We ran r2SCAN on (111) cleavage through a layer of substitutional Sn on Ir sites in Ir (space group Fm3̄m) (tin sheet concentration 3.91/nm², equivalent to 1 in every 4 primitive planar cells, neutral supercell, split at an interlayer distance of 2.22 Å) (remark: not checked against measurements) and found that its change in unrelaxed cleavage energy per Sn atom with respect to the pristine crystal is -1.23 eV, its ideal cleavage strength (rigid separation) is 35.7 GPa and its change in peak cohesive stress (σ_max − σ_max,pure)/σ_max,pure is -16.0 %.